First-principles data

Sc₆AgTe₂ in P6̄2m, neutral antisite Ag on the Sc sublattice (4-fold site), 27-atom cell | r2SCAN | density of states within about 0.4 eV of the Fermi energy: 0.939 states/eV per atom
CaY₆Se₈ in Fm3̄m, neutral B at an interstitial site, 60-atom cell | SG4 (remark: doubtful) | density of states within about 0.4 eV of the Fermi energy: 0.350 states/eV per atom
SnGe in R3m, Sn-site Sb (site 1 of 4), 1 in 16 | PBEsol | density of states within about 0.4 eV of the Fermi energy: 0.161 states/eV per atom
(001) β-OsP₄ surface in P1̄, 4.7 Å film | PBEsol | surface formation energy: 1.8 J/m2
CaSc2SiN4 in Cmcm, neutral Sc vacancy, 48-atom cell | BEEF-vdW (remark: doubtful: the moment doesn't fit the electron count, so bands are partly filled on this k-mesh) | M_tot per cell: 2.434 Bohr magnetons | maximum site-projected spin moment: 0.419 Bohr magnetons
Ta₄V₃ in P6/mmm | TM | density of states within about 0.4 eV of the Fermi energy: 1.030 states/eV per atom
V₂RhPt in Cmmm, neutral vanadium vacancy, 32-atom cell, from the pure elements | r2SCAN | formation enthalpy: 2.6 eV
Li2Y2I5Br3 in Cm | HSE06+D3 | computed electronic band gap: 3.4 eV
(010) Y₂Al surface in Pnma, 7.6 Å film | r2SCAN | computed electronic band gap: 0.0 eV
(010) CaAgGe₂ surface in Pnma, 10.8 Å film | r²SCAN+SOC | work function φ: 3.8 eV
Zr5FePt2 in Pbam | PBEsol | density of states within about 0.4 eV of the Fermi energy: 1.001 states/eV per atom
(110) AgInBi surface in F4̄3m, 12.0 Å film | PET-OMAD-S (machine-learned potential) | surface formation energy: 0.5 J/m2